near-interface C_O plus H in an a-Al2O3/a-InGaZnO4 stack, 6.3 Å into the amorphous InGaZnO4 from interface 2 by TASK (remark: one site in one model; a metastable level in HSE06; the passivant doesn't stay bonded at the defect; includes a wider rearrangement of the stack; the same calculation in HSE06 missed its lab check) => trap energy ET − EV for the +4/+3 transition, with respect to the a-InGaZnO4 valence band 1.14 eV
substitutional nitrogen (N_O) near the interface in an amorphous SiO2-on-InGaZnO4 stack, both layers amorphous, 6.5 Å into the amorphous InGaZnO4 from interface 1, at a site bonded to 1 Ga + 1 In + 1 Zn by HISS (remark: one site in one model; a metastable level in HSE06; the same calculation in HSE06 missed its lab check) => trap energy ET − EV for the 0/-1 transition, with respect to the a-InGaZnO4 valence band 2.45 eV
interstitial O near the interface of amorphous HfO2 on amorphous InGaZnO4, 0.8 Å into the amorphous InGaZnO4 from interface 2, bonded to 1 Hf + 1 In + 1 O at charge +1, bonded to 1 Ga + 2 Hf at charge -2 by r²SCAN (remark: one site in one model; a metastable level in HSE06; the glass itself may hold the carrier; includes a wider rearrangement of the stack; the defect moves or rebonds away from this site; not converged with the cell's size; its depth differs with its charge; the same calculation in HSE06 missed its lab check) => trap energy ET − EV for the -1/-2 transition, with respect to the a-InGaZnO4 valence band 0.89 eV